Calculated properties

[DFT-r2SCAN] NbNiRuRh in Pmmm, No. 47: ⟨ε2^inter⟩ (800–2500 nm) = 44
[DFT-r2SCAN] MgPt₉Sn₂ in P4/mmm, No. 123: ⟨ε2^inter⟩ (800–2500 nm) = 30
[DFT-r2SCAN] SrCo₄Ge₆ in I-42m, No. 121: ⟨ε2^inter⟩ (800–2500 nm) = 12
[DFT-r2SCAN] HfRe2 in P63/mmc: ⟨ε2^inter⟩ (800–2500 nm) = 43
[DFT-r2SCAN] Y3Cu4Sn2Si2 in Immm: ⟨ε2^inter⟩ (800–2500 nm) = 22
[DFT-r2SCAN] LaMnRu in Imma: ⟨ε2^inter⟩ (800–2500 nm) = 44
[DFT-r2SCAN] La₂Cu₃Al₅ in Ibam, No. 72: ⟨ε2^inter⟩ (800–2500 nm) = 27
[DFT-r2SCAN] LaPtSi₃ in I4mm, No. 107: ⟨ε2^inter⟩ (800–2500 nm) = 27
[DFT-r2SCAN] BaRuN₃ in Cmcm, No. 63: ⟨ε2^inter⟩ (800–2500 nm) = 14
[r2SCAN+rVV10] Y₂N in R-3m, No. 166: ⟨ε2^inter⟩ (800–2500 nm) = 19
[DFT-r2SCAN] ScRhP in Pnma, No. 62: ⟨ε2^inter⟩ (800–2500 nm) = 18
[DFT-r2SCAN] ZrGa₂Al in I-4m2, No. 119: ⟨ε2^inter⟩ (800–2500 nm) = 14
[DFT-r2SCAN] Pd₉CuAl₂ in P4/mmm, No. 123: ⟨ε2^inter⟩ (800–2500 nm) = 47
[DFT-r2SCAN] Sc₂HfIr₂ in P-3m1, No. 164: ⟨ε2^inter⟩ (800–2500 nm) = 12
[DFT-r2SCAN] SrPdAgGa₂ in I-4m2, No. 119: ⟨ε2^inter⟩ (800–2500 nm) = 30
[DFT-r2SCAN] ZrCuAuAl in P6₃mc, No. 186: ⟨ε2^inter⟩ (800–2500 nm) = 20
[DFT-r2SCAN] Sr3Zn3Si2 in Cmcm: ⟨ε2^inter⟩ (800–2500 nm) = 20
[DFT-r2SCAN] MoPt₁₄Cu in P4/mmm, No. 123: ⟨ε2^inter⟩ (800–2500 nm) = 94
[DFT-r2SCAN] Sc₅Ir₂ in C2/c, No. 15: ⟨ε2^inter⟩ (800–2500 nm) = 34
[DFT-r2SCAN] HfPtCuAl in F-43m, No. 216: ⟨ε2^inter⟩ (800–2500 nm) = 19
[DFT-r2SCAN] Cu₈ZnIn₃ in R3m, No. 160: ⟨ε2^inter⟩ (800–2500 nm) = 25
[DFT-r2SCAN] LaMgAgZn in F-43m, No. 216: ⟨ε2^inter⟩ (800–2500 nm) = 31
[DFT-r2SCAN] TiSnBi in Fddd, No. 70: ⟨ε2^inter⟩ (800–2500 nm) = 46
[DFT-r2SCAN] hafnium lead carbide in P6₃/mmc, No. 194: ⟨ε2^inter⟩ (800–2500 nm) = 24